When CaRhIr (Imma) is calculated with r2SCAN meta-GGA, the absorption of a small sphere in water (400 to 700 nm) is 12 μm²/μm³ and the absorption of a small sphere in water (700 to 1350 nm) is 2.6 μm²/μm³.
When V$_4$O$_5$F$_7$ (P1) is calculated with r2SCAN+U, the electron density of states mass is 3.2 m_e, the effective density of conduction states at 300 K is 1.5e+20 per cm³, the distance to the next conduction band of its spin is 0.31 eV, the hole mass is 29 m_e, the hole density of states mass is 22 m_e and the effective density of valence states at 300 K is 2.6e+21 per cm³.
We ran r2SCAN meta-GGA on La$_3$Al$_2$Si$_4$ (C2/m) and found that its permittivity at 633 nm (ε1) is 2.0 and its permittivity at 633 nm (ε2) is 22.
We ran r2SCAN meta-GGA on Sc$_6$Si$_2$Se$_3$S (C2/m) and found that its mean Bader charge (Sc) is 1.62 e, its mean Bader charge (Si) is -1.93 e, its mean Bader charge (Se) is -1.43 e and its mean Bader charge (S) is -1.56 e.
When Ca3V2O7 (Cm) is calculated with r2SCAN+U, the electron density of states mass is 4.3 m_e, the effective density of conduction states at 300 K is 2.2e+20 per cm³, the distance to the next conduction band of its spin is 0.01 eV, the hole mass is 6.9 m_e, the hole density of states mass is 8.0 m_e and the effective density of valence states at 300 K is 5.7e+20 per cm³.
When Ba$_2$PdZrSe$_5$ (Cmc2$_1$) is calculated with r2SCAN+rVV10, the plasma frequency is 1.61 eV, the rms Fermi velocity is 2.78 ×10⁵ m/s, the resistivity times mean free path is 54.5 ×10⁻¹⁶ Ω m², the lowest plasma frequency is 0.52 eV, the highest plasma frequency is 2.63 eV and the resistivity times mean free path along best axis is 20.5 ×10⁻¹⁶ Ω m².
We ran r2SCAN meta-GGA on Ag$_2$RuO$_4$ (Pnma) and found that its electron mass (along a) is 1.3 m_e, its electron mass (along b) is 6.7 m_e and its electron mass (along c) is 10 m_e.
When K2TlAgCl5 (P4/mmm) is calculated with r2SCAN+rVV10, the formation energy is -1.47 eV per atom.